Q: What does the study of doping limits (r2SCAN+rVV10, against HSE06's band edges) give for monoclinic ordered Sb2Te1.5Se1.5 [Cm]?
A: The n-type doping limit below the conduction band minimum is 0.09 eV and the lowest Fermi level attainable by p-type doping, referenced to the VBM is -0.47 eV.

Q: What does the study of doping limits (r2SCAN+rVV10, against HSE06's band edges) give for Cu2ZnSiTe2Se2 [Fmm2]?
A: The n-type doping limit below the conduction band minimum is 0.76 eV, the lowest Fermi level attainable by p-type doping, referenced to the VBM is -0.32 eV and the doping limit (lesser of n-type and p-type) is -0.32 eV.

Task: estimate the the study of doping limits (r2SCAN, against HSE06's band edges) result for cubic Ca6PbO8 [Fm-3m].
Answer: n-type doping limit below the conduction band minimum 0.38 eV and lowest Fermi level attainable by p-type doping, referenced to the VBM 1.94 eV

Task: estimate the the study of doping limits (r2SCAN, against HSE06's band edges) result for monoclinic Cu2CdSiSeS3 [Cm].
Answer: n-type doping limit below the conduction band minimum 0.96 eV and lowest Fermi level attainable by p-type doping, referenced to the VBM 0.21 eV